Computed values

formula & symmetry & case & method & remark & result & experiment \\
\hline
AlLaZnIn$_2$ & I$\bar{4}$m2, no. 119 & - & GGA-PBEsol & - & product of resistivity and electron mean free path along the c direction 27.57 10⁻¹⁶ Ω m² & - \\
tetragonal barium peroxide & - & -3% (110) biaxial strain & G0W0+BSE & - & lowest direct exciton binding energy 0.592 eV; n(589 nm) with excitonic effects 1.879 & unstrained BaO2 (I4/mmm): refractive index = 1.775 (at 589 nm, middle principal value) \\
BaAg$_2$SiTeS$_2$Se & Cm, no. 8 & - & HLE16 & - & CBM effective mass 0.29 m₀ & - \\
InP & P42/mnm & - & GGA-PBEsol & - & Voigt–Reuss–Hill shear modulus 21.17 GPa; Young's modulus E in the Hill approximation 56.94 GPa; energy difference ΔE with respect to the zincblende phase 68.87 meV per atom; ν (Hill average) 0.345; hardness (Vickers, empirical estimate) 3.197 GPa & InP (F-43m): Young's modulus = 89 GPa, microindentation hardness = 4.1 GPa; InP (zincblende, F-43m): shear modulus = 36.5 GPa (isotropic polycrystal average), Poisson's ratio = 0.369 (300 K, stress and strain within {111} plane; derived from measured elastic constants, ultrasonic wave velocity) \\
MnFe$_2$ZnN & P4/mmm, no. 123 & - & MACE-MPA-0 (machine-learned potential) & - & cell volume per atom 11.0 Å³/atom & - \\
TaZn2Al & P4/mmm & - & OFR2 & doubtful & ⟨v$_F$⟩ 7.174 10⁵ m/s & - \\
CsLi$_2$F$_3$ & Immm, no. 71 & - & r²SCAN & - & wavenumber of the lowest-lying optical phonon at the Brillouin zone centre (negative if imaginary) 104.1 cm^-1 & - \\
FeRh$_4$Ge$_3$ & P4/mmm, no. 123 & in the unit cell of FeCo$_4$Ge$_3$ & rev-vdW-DF2 & - & D(E) averaged from about 0.2 eV below to about 0.2 eV above E$_F$ 0.813 states/eV per atom; spin polarization around the Fermi energy -34.77 %; max. atomic spin moment m$_s$ 2.653 μB & - \\
Sr2Pt2Sn & Immm & - & GGA-PBEsol & - & cell volume per atom 24.4 Å³/atom & - \\
Rb$_2$VCl$_3$F & Immm, no. 71 & - & GGA-PBEsol & not the ground state; without LO-TO splitting & highest optical phonon frequency at Γ 339 cm^-1 & - \\
MgTe (magnesium telluride) & F$\bar{4}$3m, no. 216 & shear strain of +4.5% between the [001] and [110] directions & r²SCAN & - & E$_{strained}$ − E$_{unstrained}$ 4.109 meV per atom; shear component of the stress tensor 0.866 GPa & - \\
La2Rh3Ge & R-3m & -4.5% biaxial strain in the (0001) plane, other dimensions held & HSE & - & D(E) averaged from about 0.2 eV below to about 0.2 eV above E$_F$ 0.405 states/eV per atom; E$_{strained}$ − E$_{unstrained}$ 72.38 meV per atom; average in-plane stress (tensile positive) -15.45 GPa & - \\
Sc$_2$In$_2$GaN$_5$ & R3m, no. 160 & - & HSE & doubtful & CBM effective mass 0.22 m₀ & - \\
MgY$_2$Ag & P4/mmm, no. 123 & - & optB88-vdW & - & cell volume per atom 25.0 Å³/atom & - \\
Ni$_3$AuSn$_2$ & P$\bar{3}$m1, no. 164 & - & DFT-LDA & - & cell volume per atom 14.4 Å³/atom & - \\
TaNbWSi6 & P2 & - & PET-MAD-S 1.6 (machine-learned potential) & without LO-TO splitting & highest optical phonon frequency at Γ 414 cm^-1 & - \\
MgHfGa$_2$ & P4/mmm, no. 123 & - & LAK & - & D(E) averaged from about 0.2 eV below to about 0.2 eV above E$_F$ 0.309 states/eV per atom; ⟨v$_F$⟩ 7.826 10⁵ m/s & - \\
CsAgBr$_2$ & R$\bar{3}$m, no. 166 & - & r²SCAN & - & density 4.931 g/cm3; mean distance to the closest neighbouring atom 3.112 Å; lattice constant a 4.499 Å; unit-cell edge length c 23.09 Å; average Cs-site bond length (6 nearest neighbors) 3.543 Å & - \\
BiTeF & P3m1, no. 156 & [11$\bar{2}$0] axis strained uniaxially by +0.8% & r²SCAN0 & - & calculated E$_g$ (direct) 2.466 eV & - \\
SrH2GeO2BrCl & Cm & - & r²SCAN & doubtful & directionally averaged hole effective mass (harmonic mean) 2.368 m₀ & - \\
BaAgSn & P$\bar{6}$m2, no. 187 & - & WC & doubtful & D(E) averaged from about 0.2 eV below to about 0.2 eV above E$_F$ 0.381 states/eV per atom & - \\
MgCN2 & P63/mmc & - & PET-OMat-S (machine-learned potential) & - & cell volume per atom 11.2 Å³/atom & - \\
K$_2$PtO$_2$ & Cmc2$_1$, no. 36 & - & SevenNet-0 (machine-learned potential) & - & E$_{form}$ -1.08 eV/atom & - \\
V$_2$Cr$_3$ & I4/mmm, no. 139 & -0.5% (110) biaxial strain & GGA-PBEsol & - & D(E) averaged from about 0.2 eV below to about 0.2 eV above E$_F$ 0.632 states/eV per atom; E$_{strained}$ − E$_{unstrained}$ 0.701 meV per atom; average in-plane stress (tensile positive) -1.845 GPa & - \\